First-principles data

B2GP-PLYP-D3(BJ)//ωB97X-D3(BJ) predicts that the gas-phase ion-pair formation e⁻ + AlH2(NHMe) → AlH2⁻ + NHMe⁺ (rearranged) + e⁻ (remark: not checked against measurements) has a thermochemical threshold energy at 0 K of 9.36 eV.
optB88-vdW//r2SCAN+rVV10 gives the reaction pyrrole → C4H4N* + H* (by C-H scission) on clean (111) surface of copper (0.88 nm² cell) (remark: r2SCAN+rVV10 missed its lab check on barriers) an activation barrier (from the adsorbed state) of 1.55 eV and a transition-state energy (relative to the separated reactants) of 0.84 eV.
HSE06 ΔSCF on r2SCAN geometries predicts that an O atom (neighbours Ga at 1.89 Å (which has 4 O), Ga at 1.89 Å (4 O), Ga at 1.98 Å (5 O)) in amorphous mixed oxide of indium, gallium and zinc in the atomic proportions 1:2:1 (defect-free, quenched sample 3) (remark: not checked against measurements; a learned potential made the glass) has a core-level O 1s binding-energy shift (relative to its element's mean in the defect-free film) of 0.47 eV.
rev-vdW-DF2 gives CHF₃ on an otherwise clean Co(0001) surface (coverage 1.19 per nm², intact) (remark: the same calculation in r2SCAN+rVV10 missed its lab check) an adsorption energy (negative if bound) of -0.16 eV.
r2SCAN gives an In atom (with a share of the trapped electrons; neighbours O at 2.28 and 2.30 Å; nearest metal Zn at 3.39 Å; 3.65 Å from the defect) at an O vacancy holding one H (charge -1; as H on metal; the missing O was bonded to 2 In and 1 Ga; nearest metals Ga at 1.6 Å, In at 2.3 Å, Ga at 3.3 Å, In at 3.6 Å and In at 3.7 Å) in amorphous InGaZnO4 of low density (4.75 g/cm³) (remark: such values missed their lab check, which had only other elements; a learned potential made the glass; metals trap two of the electrons, and in HSE06 such forms are almost never as stable as charge +1) a quadrupole coupling C_Q of ¹¹⁵In of 298 MHz and a field-gradient asymmetry η of 0.14.
r2SCAN + T-matrix and Boltzmann transport gives the Cu_C defect in 4H-SiC [P6₃mc] (4H polytype, quasi-cubic (k) C site, charge +3, Cu relaxed off the site, no free-carrier scattering, 1e20 defects/cm³) (remark: this method missed its lab check on dopants that give free carriers; the defect's scattering is probably a little low) a mean phonon-defect scattering rate (2 THz) of 1.4 ns⁻¹, a mean phonon-defect scattering rate (3 THz) of 230 ns⁻¹, a mean phonon-defect scattering rate (4 THz) of 230 ns⁻¹, a mean phonon-defect scattering rate (6 THz) of 52 ns⁻¹, a mean phonon-defect scattering rate (8 THz) of 140 ns⁻¹ and a mean phonon-defect scattering rate (12 THz) of 170 ns⁻¹.
optB88-vdW//rev-vdW-DF2 gives the reaction SiCl2F* → SiCl2* + F* on Si-terminated MnP-type RhSi(011) (axes b < a < c) (remark: the same calculation in rev-vdW-DF2 missed its lab check) an activation barrier from the adsorbed reactant of 0.32 eV.
harmonic transition-state theory on RPBE//rev-vdW-DF2 predicts that the reaction Ir(acac)(CO)2* → Ir(CH3C(O)CC(CH3)O)(CO)2* + H* on Ir(111) precovered with 5.6 CO per nm² (1.61 nm² cell, acac: acetylacetonate) has a log10 of the backward rate constant in s⁻¹ (300 °C, per site at unit coverages) of -2.8 and a log10 of the reaction probability per collision from the gas (300 °C, if the layer doesn't block it) of -28.3.